Calculations on the uncharged aqueous species [Cu(C5H7O2)(H2O)] (distorted T-shaped, singlet, ligand bound by 2 carbonyl O; ligand, in any protonation state: acetylacetonate) with ωB97M-V/SMD//B3LYP-D4 with no outer waters yield an IAO partial charge of Cu of 0.74 e, an intrinsic atomic orbital charge on the acetylacetonate ligand of -0.83 e, an OH2 ligand group charge from intrinsic atomic orbital analysis of 0.09 e and an IAO charge on the most positive H of 0.440 e.
With HSE06 ΔSCF on r2SCAN geometries, we obtain for C on B's site next to O on N's site in BN in F-43m (charge 0, atom: N with 1 C at 1.46 Å and 3 B at 1.54 to 1.58 Å, 1.5 Å from the defect) (remark: such values missed their lab check) a N 1s BE shift vs. pristine crystal of 0.68 eV.
With DD-PBE0 on HSE06 geometries, we obtain for a substitutional copper impurity at the silicon site in zinc blende Si0.5Ge0.5 (an ordered alloy, charge -2, spin 1/2, about Cs symmetry, nucleus: Cu with 4 Ge at 2.32 to 2.36 Å, part of the defect, 2.36 Å from the atom with the most spin) (remark: transition-metal guests' couplings missed their lab check; much of the isotropic part may be the PAW potential's error; the orbital term is left out, and may be large) a Fermi contact contribution to the ⁶³Cu hyperfine coupling of -29.1 MHz.
Calculations on an O atom (bonded to 2 In, 1 Ga and 1 Zn at 1.92 to 2.44 Å) in InGaZnO4 (amorphous, low density, 4.75 g/cm³) (defect-free, quenched sample 5) with HSE06 on r2SCAN geometries (remark: such values missed their lab check; a learned potential made the glass) yield an oxygen-17 quadrupolar coupling C_Q of -2.67 MHz.
With B2GP-PLYP-D3(BJ)//ωB97X-D3(BJ), we obtain for gaseous Co(CO)2(NO)(NH3) (name: amminedicarbonyl(nitrosyl)cobalt) (remark: not checked against measurements; the ion is at best metastable) an adiabatic electron affinity of -0.14 eV and an anion VDE of 0.53 eV.
With r2SCAN+rVV10//rev-vdW-DF2, we obtain for the reaction MoOCl4* + Si* → MoOCl3* + SiCl* on Si-terminated tetragonal MoSi2(112) precovered with 16.9 Si per nm² (1.24 nm² cell) (remark: the same calculation in rev-vdW-DF2 missed its lab check on clean surfaces' barriers; the surface itself rearranges; the layer rearranges into a lower form than its reference; the layer has a lower arrangement that the search missed; the barrier may be too high, as the path starts above the reactants' lowest state; the barrier may be too low, as DFT didn't follow the whole path; DFT didn't follow the whole path) a ΔE‡ from the separately adsorbed reactants of 1.22 eV.
Calculations on the reaction [C2H3O2]* + MoO2Cl2 → Cl* + [C2H3O2]MoO2Cl at a full inhibitor layer of acetic acid (bound by AcOH + OH* → C2H3O2* + H2O; 0.7 per nm²) on methylated amorphous SiO2 with 2.8 Si-CH3/nm² and 1.4 OH/nm² (model of SiOCH) (1.45 nm² cell, gas at 10 Pa) with transition-state theory on optB88-vdW//r2SCAN+rVV10 (remark: not checked against measurements; an unconfirmed saddle; one patch of a glass that a learned potential made; the slab may have a lower form; with estimated vibrations) yield a log10 of the net rate per site in s⁻¹ at 250 °C, ignoring competing reactions of -7.4, a log10 of the net rate per site in s⁻¹ at 400 °C, ignoring competing reactions of -5.8 and a log10 of the net rate per site in s⁻¹ at 550 °C, ignoring competing reactions of -4.7.
Calculations on the reaction Hf(C2H5)* + F* + C2H6(g) → Hf(C2H5)2* + HF(g) at a top Hf atom (originally bonded to already come out onto the surface, 6.3 Å from its site, and has 6 F) on F-terminated m-HfO2(-111) (18.3 F nm⁻²) (in a rebuilt form of the surface, 1.31 nm² cell) with r2SCAN+rVV10 (remark: not checked against measurements; the surface has many rebuilt forms, and lower ones may exist; the surface is metastable, as it has a lower form) yield a ligand uptake energy (negative = exothermic) of 2.52 eV.
Calculations on the ring-to-chain isomerization of adsorbed C6 on Al-terminated Al3Ti(110) (chain-C6: a chain of bare carbon atoms, ring-C6: a ring of bare carbon atoms) with RPBE//rev-vdW-DF2 (remark: the surface itself rearranges) yield a forward activation barrier from the adsorbed reactant of 0.68 eV.
Calculations on Ti(N(CH3)2)2Cp(NH) adsorbed on N/Ti-terminated TiN(100) with optB88-vdW//rev-vdW-DF2 (remark: the same calculation in rev-vdW-DF2 missed its lab check; some starts fell apart, so it may be short-lived) yield a formation energy ΔE_f with respect to solid titanium and gaseous CH4, NH3 and H2 of 4.86 eV.
Calculations on Cs5Hg19 intermetallic in #87 (r2SCAN structure) with r2SCAN + SOC + Boltzmann transport with a constant mean free path (remark: not checked against measurements) yield a transverse orbital magnetoresistance Δρ/ρ at Bλ = 100 T nm (averaged over three axes) of 5.0 %, a transverse orbital magnetoresistance Δρ/ρ at Bλ = 1000 T nm (averaged over three axes) of 87 %, an orbital contribution to the longitudinal magnetoresistance at Bλ = 100 T nm, averaged over x, y and z of 2.0 % and an orbital contribution to the longitudinal magnetoresistance at Bλ = 1000 T nm, averaged over x, y and z of 27 %.
Calculations on a free-standing 1.7 nm thick (001) film of TiSi2 in Fddd (with a the shortest axis and c the longest, 8 atomic layers, with 5.1 N atoms/nm² adsorbed in an ordered layer on the top face, 300 K, current along [1-10]) with RPBE on rescaled r2SCAN geometries (remark: not checked against measurements; functionals differ widely on its moments) yield a ballistic conductance divided by width (G_b/W) of 9.87 G₀/nm, a Sharvin conductance per unit area of 0.444 ×10¹⁵ S/m², a specific ballistic conductance (G/A) divided by its bulk value of 0.724, an electrical conductivity normalized to the bulk value for the same constant relaxation time of 0.446 and a fraction of the adsorbate-free film's ballistic conductance along the same lattice direction of 0.940.